Simulation summary

* cubic MgIr2S4 in Fd-3m: r2SCAN ion-clamped dielectric constant (r²SCAN) 9.14
* orthorhombic FeSbO4 in Cmmm: r2SCAN+U compression modulus 203 GPa
* hexagonal Cs2NaV3O9 in P-6c2, temperature: 300: Boltzmann equation in PET-MAD, on a structure that the potential relaxed and DFT didn't mean relative phonon linewidth at room temperature (BTE, machine-learning potential) 19.50 %
* AlNOF4 in P21: HSE06+D3 computed Eg (direct) 4.94 eV, mass per unit volume 2.78 g/cm3
* orthorhombic YAlSi in Cmcm: vdW-DF-cx magnetization M 0.00 μB/atom
* cubic TiMnFeSi in F-43m: r2SCAN magnetization M 0.25 μB/atom
* orthorhombic Sc2WB6 in Pbam: r2SCAN enthalpy of formation -0.74 eV atom⁻¹
* orthorhombic CaB2C14 in Fmm2: r2SCAN mass per unit volume 1.95 g/cm3, energy above the convex hull of competing phases 38 meV per atom, cohesive energy per atom 7.22 eV atom⁻¹
* (112) tetragonal Cs2AgGaBr4Cl2 surface in I4/mmm: r2SCAN+rVV10 E_surf 0.24 J m⁻²
* cubic Zn3WS4 in P-43m: r2SCAN mass per unit volume 5.30 g/cm3, energy above the convex hull of competing phases 512 meV per atom, cohesive energy per atom 3.42 eV atom⁻¹, density of states at the Fermi level 0.32 per eV per atom
* tetragonal Ti4Ge3SiO16 in P-42m: HSE06 magnetization M 0.00 μB/atom
* rhombohedral Li2Sn2Te3 in R-3m: r2SCANh computed Eg (direct) 1.19 eV, computed Eg (with SOC) 0.96 eV, mass per unit volume 5.25 g/cm3, energy above the convex hull of competing phases 41 meV per atom
* trigonal LiMgO in P-3m1: r2SCAN, for the best-conducting or the mean polarisation energy of the first plasmon for the polarisation of highest conductivity or averaged over polarisations 2.87 eV
* tetragonal TlAgGeTe3 in P4/mcc: r2SCAN volume per atom 33.6 Å³ per atom
* orthorhombic IrPTe in Pmn21, temperature: 300: Boltzmann equation in PET-MAD, on a structure that the potential relaxed and DFT didn't Tr(κL)/3 at room temperature (BTE, ML interatomic potential) 37.72 W/m-K, largest principal value of the lattice thermal conductivity tensor at room temperature (machine learning interatomic potential, phonon BTE) 44.95 W/m-K, lattice thermal conductivity along the least conductive direction at room temperature (BTE, machine-learned potential) 30.85 W/m-K, highest-to-lowest directional ratio of lattice thermal conductivity κl at room temperature obtained by solving the BTE with a machine learning potential (MLP) 1.46, MLIP-BTE average κ_lat at room temperature with no isotope scattering 39.89 W/m-K, mean relative phonon linewidth at room temperature (BTE, machine-learning potential) 0.24 %
* orthorhombic TaMo2S6 in Cmcm: r2SCAN shear modulus of elasticity 29 GPa, Young's modulus E 70 GPa